compound, case, method, result
TS2 for cleavage of the Ge–O bond of the GeO₂ model cluster GeCl₂(OH)-OGeH₃ by HCl in water, "3 further explicit waters, etchant at 1 mol/L, its parts already together, associative path; at this point: H transfer", B3LYP-D4/C-PCM, r(Ge–O_leaving) 1.904 Å; imaginary frequency magnitude 578 cm^-1
first transition state in the aqueous cleavage of the Ge-O bond of Ge(OH)3-OH by HCl, "3 further explicit waters, etchant at 1 mol/L, its parts already together, associative path; at this point: Ge-Cl forms", B3LYP-D4/C-PCM, r(Ge–O_leaving) 1.781 Å; imaginary frequency magnitude 72 cm^-1; incipient Ge–Cl bond length 2.773 Å; angle between the forming bond and the leaving-group bond 82 degrees